Computed values

CrF₂ (010) surface (space group #14), 9.3 Å thick layer; DFT (PBEsol); mean nearest-neighbour distance: 1.955 Å; slab thickness d between the centres of the outermost atoms: 8.605 Å; shortest interatomic distance d_min: 1.935 Å
Al₂Ga₂InP₅ (100) surface (space group #44), 5.8 Å thick layer; DFT (LDA); mean nearest-neighbour distance: 2.354 Å; slab thickness d between the centres of the outermost atoms: 4.472 Å; shortest interatomic distance d_min: 2.319 Å
Th2SiGe (space group Pmc21), (010) surface, 11.7 Å film; DFT (r2SCAN); mean nearest-neighbour distance: 2.870 Å; slab thickness d between the centres of the outermost atoms: 10.24 Å; shortest interatomic distance d_min: 2.638 Å
O₂Ti(B) (space group #12), (001) facet, 6.3 Å thick layer; DFT (PBEsol); mean nearest-neighbour distance: 1.857 Å; slab thickness d between the centres of the outermost atoms: 4.615 Å; shortest interatomic distance d_min: 1.794 Å
GeSiTi₂ (110) surface (space group #10), 4.5 Å thick layer; DFT (PBE); mean nearest-neighbour distance: 2.656 Å; slab thickness d between the centres of the outermost atoms: 2.873 Å; shortest interatomic distance d_min: 2.642 Å
CdO₂Zn (110) surface (space group #123), 9.2 Å thick layer; DFT (PBE); mean nearest-neighbour distance: 2.198 Å; slab thickness d between the centres of the outermost atoms: 7.106 Å; shortest interatomic distance d_min: 2.092 Å
orthorhombic LaLuO₃ (001) surface, 11.6 Å thick layer; DFT (PBE); mean nearest-neighbour distance: 2.212 Å; slab thickness d between the centres of the outermost atoms: 10.32 Å; shortest interatomic distance d_min: 2.080 Å
wurtzite AlN (space group P63mc), (11-20) surface, 6.3 Å film; DFT (PBE); mean nearest-neighbour distance: 1.829 Å; slab thickness d between the centres of the outermost atoms: 4.675 Å; shortest interatomic distance d_min: 1.796 Å